Calculations on calcium- and silicon-codoped wurtzite GaN, with 12.5% and 12.5% of cation sites occupied, respectively (zero stress, one Ga36Ca6Si6N48 special quasirandom structure (SQS), single-domain) with r2SCAN+rVV10 (remark: not checked against measurements) yield an elastic stiffness C11 of 297 GPa, an elastic stiffness C12 of 130 GPa, an elastic stiffness C13 of 104 GPa, an elastic stiffness C33 of 320 GPa and an elastic stiffness C44 of 80 GPa. Calculations on polar orthorhombic ZrO2 (S.G. 29, Pca21), 1.56% O site vacancies, uncompensated (epitaxial (111) film, +2% in-plane biaxial strain, Zr32O63 supercell, single domain, 1 = long axis, 3 = direction of P with fluorite as reference) with DFT-PBEsol (remark: not checked against measurements) yield an elastic stiffness C11 of 302 GPa, an elastic stiffness C22 of 351 GPa, an elastic stiffness C33 of 341 GPa, an elastic stiffness C23 of 109 GPa, an elastic stiffness C13 of 85 GPa and an elastic stiffness C12 of 110 GPa. With DFT (LDA), we obtain for La-substituted wurtzite Ga0.75Sc0.25N (16.7% cation-site substitution) (zero stress, one Ga28Sc12La8N48 special quasirandom structure (SQS), single-domain) (remark: not checked against measurements) an elastic stiffness C11 of 206 GPa, an elastic stiffness C12 of 126 GPa, an elastic stiffness C13 of 116 GPa, an elastic stiffness C33 of 205 GPa and an elastic stiffness C44 of 53 GPa. With r2SCAN+rVV10, we obtain for polar orthorhombic (Pca21) ZrO2 with Y on 6.25% of the cation sites and compensating vacancies on 1.56% of the O sites ((001) film at -3% biaxial strain, one quasi-random Zr30Y2O63 cell, single domain, axis 1 the long one and 3 along the polarization as counted from fluorite) (remark: not checked against measurements) an elastic stiffness C11 of 441 GPa, an elastic stiffness C22 of 372 GPa, an elastic stiffness C33 of 413 GPa, an elastic stiffness C23 of 153 GPa, an elastic stiffness C13 of 147 GPa and an elastic stiffness C12 of 216 GPa. With DFT-HSE06, we obtain for Pca21-phase HfO2 in which Zr fills adjacent cation planes normal to a in turn, on 25% of the cation sites (no applied stress, Hf24Zr8O64 model cell, single-domain crystal, axis convention: 1 the longest axis, 3 parallel to P on the fluorite-referenced branch) (remark: not checked against measurements) an elastic stiffness C11 of 378 GPa, an elastic stiffness C22 of 420 GPa, an elastic stiffness C33 of 411 GPa, an elastic stiffness C23 of 133 GPa, an elastic stiffness C13 of 107 GPa and an elastic stiffness C12 of 144 GPa. With DFT (LDA), we obtain for polar orthorhombic (Pca21) Hf0.5Zr0.5O2 ((011) film with εxx = εyy = +1% in the film plane, one quasirandom Hf16Zr16O64 supercell, monodomain, index 1 for the long axis, index 3 for the polarization direction relative to fluorite) (remark: not checked against measurements) an elastic stiffness C11 of 386 GPa, an elastic stiffness C22 of 391 GPa, an elastic stiffness C33 of 379 GPa, an elastic stiffness C23 of 128 GPa, an elastic stiffness C13 of 118 GPa and an elastic stiffness C12 of 152 GPa. Calculations on Zr-doped wurtzite Al0.75Sc0.25N with Zr on 6.25% of cation sites and charge-compensating vacancies on 2.08% of cation sites (zero stress, one Al32Sc12Zr3N48 special quasirandom structure (SQS), single-domain) with DFT (LDA) (remark: not checked against measurements) yield an elastic stiffness C11 of 300 GPa, an elastic stiffness C12 of 160 GPa, an elastic stiffness C13 of 134 GPa, an elastic stiffness C33 of 201 GPa and an elastic stiffness C44 of 104 GPa. With DFT-PBEsol, we obtain for zinc- and hafnium-codoped wurtzite AlN, with 16.7% and 16.7% of cation sites occupied, respectively ((0001) film, -1% epitaxial strain, one Al32Zn8Hf8N48 SQS supercell, single-domain state) (remark: not checked against measurements) an elastic stiffness C11 of 310 GPa, an elastic stiffness C12 of 147 GPa, an elastic stiffness C13 of 124 GPa, an elastic stiffness C33 of 267 GPa and an elastic stiffness C44 of 82 GPa.